First-principles data

With PBEsol, we obtain for the band of the Si-O stretch of O bonded to Hf and Si (one mode per cell) at the reacting site after the step O-H* + HfCp(NMe2)3 → O-Hf(NMe2)3* + CpH on OH-terminated α-cristobalite SiO₂(101) with 4.9 single Si-OH groups per nm² (1.6 nm² cell) (remark: the product may have lower forms) a mean bond distance of the stretching bonds of 1.603 Å.